Calculations on orthorhombic Al₆PAs₅ in C222, orthorhombic with PBEsol+D3 yield a hole mass (harmonic mean over directions) of 0.250 m_e.
With PBEsol, we obtain for monoclinic Y₃CuO₆ in P2/m, monoclinic a hole mass (harmonic mean over directions) of 1.160 m_e and a highest zone-centre vibration of the computed cell of 664.8 cm⁻¹.
With AM05, we obtain for cubic KAg₃ZrSe₄ in P4̄3m, cubic a hole mass (harmonic mean over directions) of 0.673 m_e, a shear modulus (Hill average) of 5.02 GPa, a Young's modulus (Hill average) of 14.31 GPa, an elastic constant C11 of 50.59 GPa and an elastic constant C12 of 22.83 GPa.
With PBEsol, we obtain for orthorhombic scandium oxysulfide in Immm, orthorhombic a hole mass (harmonic mean over directions) of 1.599 m_e, a shear modulus (Hill average) of 53.01 GPa, a Young's modulus (Hill average) of 138.9 GPa, a highest zone-centre vibration of the computed cell of 584.1 cm⁻¹, a Poisson's ratio (Hill average) of 0.310 and a longitudinal speed of sound in a polycrystal of 7.609 km/s.
Calculations on Pb3Ga2O6 in I4/mmm with LDA (remark: doubtful) yield a hole mass (harmonic mean over directions) of 0.915 m_e.
With r2SCAN, we obtain for orthorhombic Y₂BiSbO₈ in Cmmm, orthorhombic a hole mass (harmonic mean over directions) of 2.045 m_e, a shear modulus (Hill average) of 72.53 GPa, a Young's modulus (Hill average) of 189.2 GPa, a Poisson's ratio (Hill average) of 0.304, a longitudinal speed of sound in a polycrystal of 6.364 km/s and a transverse speed of sound in a polycrystal of 3.378 km/s.
Calculations on monoclinic BaSr₃I₄Br₄ in Pm, monoclinic with r2SCAN+D3(BJ) yield a hole mass (harmonic mean over directions) of 0.933 m_e.
Calculations on Rb2NaLiS2 in P-4m2 with PBEsol yield a hole mass (harmonic mean over directions) of 1.176 m_e, a shear modulus (Hill average) of 13.40 GPa, a Young's modulus (Hill average) of 34.33 GPa, an elastic constant C11 of 45.98 GPa and an elastic constant C12 of 14.08 GPa.
With r2SCAN, we obtain for Ca2SnGeS4 in P2/m a hole mass (harmonic mean over directions) of 0.366 m_e.
Calculations on tetragonal Cs₂SnCl₃I in I4mm, tetragonal with LDA yield a hole mass (harmonic mean over directions) of 0.234 m_e, a shear modulus (Hill average) of 5.93 GPa, a Young's modulus (Hill average) of 16.20 GPa, an elastic constant C11 of 48.95 GPa and an elastic constant C12 of 8.34 GPa.
Calculations on triclinic Cd₂Si₃GeO₁₀ in P1̄, triclinic with TASK (remark: doubtful) yield a hole mass (harmonic mean over directions) of 3.149 m_e.
With PBEsol, we obtain for tetragonal CsTlSe in P4/nmm, tetragonal (remark: doubtful) a hole mass (harmonic mean over directions) of 1.219 m_e.
Calculations on tetragonal Li₄OI₂ in I4/mmm, tetragonal with r2SCAN-L yield a hole mass (harmonic mean over directions) of 1.696 m_e.
Calculations on monoclinic BaHfSb₂O₈ in C2/m, monoclinic with r2SCAN+D3(BJ)-ATM (remark: doubtful) yield a hole mass (harmonic mean over directions) of 3.473 m_e.
Calculations on tetragonal Ga₄GeSb₂Te in I4̄2m, tetragonal with MS0 (remark: doubtful: the gap is so narrow that the bands may be inverted) yield a hole mass (harmonic mean over directions) of 0.042 m_e.
With optB88-vdW, we obtain for monoclinic BaCuBiTe₃ in P2₁/m, monoclinic a hole mass (harmonic mean over directions) of 0.860 m_e.